Simulation summary

1. Ag4CaHg2Sr5 (space group C2/m): PET-OMat-S (machine-learned potential) lowest optical-branch frequency at the BZ center (negative for an imaginary mode) 24.78 cm-1